Computed values

| compound | system | method | remark | (+2/+1) charge transition level above the VBM of 4H-SiC [eV] |
|---|---|---|---|---|
| Si on C's site near the interface of nitrided SiO2 on the polar faces of 4H-SiC | 6.4 Å into the 4H-SiC from interface 1, the Si face, (0001), of 4H-SiC against nitrided SiO2, at a site bonded to 4 Si | TASK | one site in one model; one charge is only metastable; the same calculation in HSE06 missed its lab check | -0.31 |